First-principles data

Within HSE, Co2PdNi(100) surface (space group I-4m2) (7.3-Å-thick slab) (remark: doubtful: the cells may be in different spin or electronic states, so their differences needn't come from the stated change) is found to have a total magnetic moment per atom of 1.32 μB per atom.
The (010) surface of KSnH (space group P21/m) (13.7 Å film) was studied in r²SCAN, where its surface energy γ equals 0.47 J/m².
Within r²SCAN, ScFeAl2(110) surface (space group P4/mmm) (6.2-Å-thick slab) is found to have a total magnetic moment per atom of 0.67 μB per atom.
Mn2Rh6B(111) surface (space group Fm-3m) (4.5-Å-thick slab) was studied in HSE (remark: doubtful: it includes the strain energy of another functional's geometry), where its surface energy γ equals 1.96 J/m².